First-principles data

Within PBEsol ΔSCF on r²SCAN+rVV10 geometries, a surface O atom (bonded to 3 Hf, and to Zr of the adsorbate; 1.4 Å below the adsorbate-free surface's top heavy atom) beside the adsorbed product of the step O-H* + O-Zr(NMe2)3* → (O)2Zr(NMe2)2* + HNMe2 (earlier: Zr(NMe2)4 binds at O-H and loses NMe2 as HNMe2) on HfO2(-111) (monoclinic, hydroxylated, 2.3 terminal OH nm⁻² + 2.3 bridging OH nm⁻²) (0.76 nm⁻² coverage) (remark: its lab check passed, but had no case like this; the product may have lower forms) is found to have an EB(O 1s) (adsorbate-free surface E_vac = 0, calibrated to one experimental line) of 534.95 eV and an O 1s binding energy shift relative to the substrate peak of -0.40 eV.

Within HSE06 ΔSCF on r²SCAN+rVV10 geometries, an O atom (in C6H16O4V; bonded to H and V; accepting 2 H bonds from O, donating an H bond to O; one of 2 alike) of the adsorbed product of the step O-VO(OiPr)2* + H2O → O-V(OH)2(OiPr)2* (earlier: VO(OiPr)3 binds at O-H and loses OiPr as iPrOH) on α-cristobalite SiO2(101) surface with 4.9 single silanol groups per nm² (0.61 nm⁻² coverage) (remark: its lab check passed, but had no case like this; the product may have lower forms) is found to have an EB(O 1s) (adsorbate-free surface E_vac = 0, calibrated to one experimental line) of 537.23 eV and an O 1s binding energy shift relative to the substrate peak of -0.72 eV.

An O atom (in C4H10AlO4; bonded to O and C) of the adsorbed product of the step O-AlMe(OiPr)* + O3 → O-AlMe(OCMe2-OOOH)* (earlier: AlMe2(OiPr) monomer binds at O-H and loses Me as CH4) on hydroxylated (0001) surface of α-Al2O3 with a bridging OH density of 15.3 nm⁻² (0.73 nm⁻² coverage) was studied in PBEsol ΔSCF on r²SCAN+rVV10 geometries (remark: its lab check passed, but had no case like this; the product may have lower forms; less sure, as electrons probably drifted into a level that the hole pulls down), where its EB(O 1s) (adsorbate-free surface E_vac = 0, calibrated to one experimental line) equals 537.54 eV and its O 1s binding energy shift relative to the substrate peak equals 3.20 eV.